interstitial oxygen near the interface between amorphous Al2O3 and the underlying amorphous In3GaZn2O8, host a-Al2O3, depth from interface 1: 1.3 Å, bonded neighbors: 2 O at q = +2, 3 Al at q = -2 | hybrid DFT (HSE06) (remark: one site in one model; a metastable level; includes a wider rearrangement of the stack; the defect moves or rebonds away from this site; not converged with the cell's size; its depth differs with its charge; this method missed its lab check) | thermodynamic transition level ε(0/-1) relative to the valence band maximum of amorphous In3GaZn2O8: 2.14 eV | depth of the (0/-1) defect level below the conduction band edge of amorphous In3GaZn2O8: 0.12 eV | thermodynamic transition level ε(0/-1) relative to the valence band maximum of amorphous Al2O3: 2.03 eV | depth of the (0/-1) defect level below the conduction band edge of amorphous Al2O3: 3.40 eV
substitutional Cu on an In site near the amorphous HfO2/amorphous In3GaZn2O8 interface, distance to interface 2 = 0.6 Å, in a-In3GaZn2O8, O coordination number 6 | DFT (r2SCAN) (remark: one site in one model; one charge is only metastable; a lower electronic state wasn't relaxed) | thermodynamic transition level ε(-1/-2) relative to the valence band maximum of amorphous In3GaZn2O8: 2.40 eV